{"formula": "monoclinic Rb4Fe2O5", "sg": "C2/c", "xc": "r²SCAN+U and HSE06", "maximum polar-mode LO frequency ωLO [cm-1]": 766}
{"formula": "rutile ZnF2", "sg": "P42/mnm", "xc": "r²SCAN", "maximum polar-mode LO frequency ωLO [cm-1]": 506}
{"formula": "triclinic Gd4Hf3O12", "sg": "P-1", "xc": "r²SCAN and HSE06", "maximum polar-mode LO frequency ωLO [cm-1]": 729}
{"formula": "BaLa2S4", "sg": "I-42d", "xc": "r²SCAN and r²SCAN+rVV10", "maximum polar-mode LO frequency ωLO [cm-1]": 304}
{"formula": "double half-Heusler Ti2Ni2InSb", "xc": "r²SCAN", "maximum polar-mode LO frequency ωLO [cm-1]": 286}
{"formula": "monoclinic Ag2RuF6", "sg": "C2/m", "xc": "r²SCAN and HSE06", "remark": "has imaginary modes", "maximum polar-mode LO frequency ωLO [cm-1]": 655}
{"formula": "full-Heusler Ba2AuSb", "xc": "r²SCAN and r²SCAN+rVV10", "maximum polar-mode LO frequency ωLO [cm-1]": 130}
{"formula": "monoclinic CaFe2F10", "sg": "Pc", "xc": "r²SCAN+U and HSE06", "maximum polar-mode LO frequency ωLO [cm-1]": 764}
{"formula": "rhombohedral Sn3W(PO4)6", "sg": "R3", "xc": "r²SCAN", "maximum polar-mode LO frequency ωLO [cm-1]": 1289}
{"formula": "monoclinic AlTaO4", "sg": "C2/m", "xc": "r²SCAN", "maximum polar-mode LO frequency ωLO [cm-1]": 1054}
{"formula": "SrIn2O4", "sg": "Pnma", "xc": "r²SCAN", "maximum polar-mode LO frequency ωLO [cm-1]": 607}
{"formula": "orthorhombic BaTe2O6", "sg": "Cmcm", "xc": "r²SCAN", "maximum polar-mode LO frequency ωLO [cm-1]": 800}
{"formula": "CdIn2Se4", "sg": "I-42m", "xc": "r²SCAN and r²SCAN+rVV10", "maximum polar-mode LO frequency ωLO [cm-1]": 237}
{"formula": "monoclinic KNiAl2(PO4)3·2H2O", "sg": "C2/c", "xc": "r²SCAN+U and HSE06", "maximum polar-mode LO frequency ωLO [cm-1]": 3572}
{"formula": "CuFeV4O12", "sg": "C2", "xc": "r²SCAN+U and HSE06", "maximum polar-mode LO frequency ωLO [cm-1]": 982}
{"formula": "Cu2CdSiSe2S2", "sg": "C2", "xc": "r²SCAN", "maximum polar-mode LO frequency ωLO [cm-1]": 507}
{"formula": "tetragonal BaMoO4", "xc": "r²SCAN", "maximum polar-mode LO frequency ωLO [cm-1]": 912}
{"formula": "Sr3La(CN2)2F5", "sg": "Cm", "xc": "r²SCAN", "maximum polar-mode LO frequency ωLO [cm-1]": 2127}
{"formula": "rhombohedral TlPrTe2", "sg": "R-3m", "xc": "r²SCAN and r²SCAN+rVV10", "maximum polar-mode LO frequency ωLO [cm-1]": 160}
{"formula": "hexagonal BiPO4", "sg": "P3121", "xc": "r²SCAN", "maximum polar-mode LO frequency ωLO [cm-1]": 1136}
{"formula": "KAlMo2O8", "sg": "P-3m1", "xc": "r²SCAN", "maximum polar-mode LO frequency ωLO [cm-1]": 1011}
{"formula": "triclinic Gd4Zr3O12", "sg": "P-1", "xc": "r²SCAN and HSE06", "maximum polar-mode LO frequency ωLO [cm-1]": 720}
{"formula": "KFe3(SeO4)2(OH)6", "sg": "R-3m", "xc": "r²SCAN+U and HSE06", "maximum polar-mode LO frequency ωLO [cm-1]": 3594}
{"formula": "rhombohedral Ba3La4O9", "sg": "R3", "xc": "r²SCAN", "maximum polar-mode LO frequency ωLO [cm-1]": 596}
{"formula": "tetragonal Mg2SnSiAs4", "sg": "I-4", "xc": "r²SCAN and r²SCAN+rVV10", "maximum polar-mode LO frequency ωLO [cm-1]": 397}
{"formula": "orpiment (As2S3)", "sg": "P21/c", "xc": "r²SCAN and r²SCAN+rVV10", "maximum polar-mode LO frequency ωLO [cm-1]": 396}
{"formula": "monoclinic K2HAsO4·6H2O", "sg": "Cc", "xc": "r²SCAN", "maximum polar-mode LO frequency ωLO [cm-1]": 3579}
{"formula": "orthorhombic Mg3Mn2O8", "sg": "Cmce", "xc": "r²SCAN+U and HSE06", "maximum polar-mode LO frequency ωLO [cm-1]": 916}
{"formula": "monoclinic Ca5CuO6", "sg": "C2/m", "xc": "r²SCAN and HSE06", "maximum polar-mode LO frequency ωLO [cm-1]": 610}
{"formula": "β-BaV2(P2O7)2", "xc": "r²SCAN+U and HSE06", "maximum polar-mode LO frequency ωLO [cm-1]": 1280}
{"formula": "GaF2", "sg": "C2/c", "xc": "r²SCAN", "maximum polar-mode LO frequency ωLO [cm-1]": 581}
{"formula": "tetragonal K2MgF4", "sg": "I4/mmm", "xc": "r²SCAN", "maximum polar-mode LO frequency ωLO [cm-1]": 552}